According to PET-OMat-S (machine-learned potential), Se at the P position (Se_P) (site 2 of 2) in As2Ga2InP in P3m1 (on 1 of 8 sublattice sites) has a ΔE_sub of -0.16 eV.